## Sc2V2Ge2N (space group I4/mmm)
r2SCAN results
states at the Fermi level per eV per atom of its element (Sc 3d): 0.64
states at the Fermi level per eV per atom of its element (V 3d): 0.84
states at the Fermi level per eV per atom of its element (Ge 4s): 0.006
states at the Fermi level per eV per atom of its element (Ge 4p): 0.23
states at the Fermi level per eV per atom of its element (N 2p): 0.18

## BaIn2GaSn (space group Imm2)
r2SCAN results
states at the Fermi level per eV per atom of its element (Ba 5d): 0.19
states at the Fermi level per eV per atom of its element (In 5s): 0.064
states at the Fermi level per eV per atom of its element (In 5p): 0.18
states at the Fermi level per eV per atom of its element (Ga 4s): 0.11
states at the Fermi level per eV per atom of its element (Ga 4p): 0.27
states at the Fermi level per eV per atom of its element (Sn 5s): 0.029

## NpB6 (space group Pm-3m)
r2SCAN results
states at the Fermi level per eV per atom of its element (Np 6d): 0.21
states at the Fermi level per eV per atom of its element (Np 5f): 1.20
states at the Fermi level per eV per atom of its element (B 2p): 0.049

## Zr3Ir2AuZn3 (space group P-62m)
r2SCAN results
states at the Fermi level per eV per atom of its element (Zr 4d): 0.80
states at the Fermi level per eV per atom of its element (Ir 5d): 0.36
states at the Fermi level per eV per atom of its element (Au 5d): 0.048
states at the Fermi level per eV per atom of its element (Zn 3d): 0.009